Calculated properties

Crystal; Case; Functional; Remark; Relaxation energy E_rel (hole capture, initial charge -1) [eV]
zinc-blende Ge0.5Si0.5; Pt-on-Si substitution (Pt(Si)); DD-RSH-CAM; unreliable, as a larger cell changes the relaxation energy greatly; 0.12